Ti₂In (space group #194), (112̄0) surface, 4.7 Å thick film / DFT-PBEsol / calculated energy band gap 0.00 eV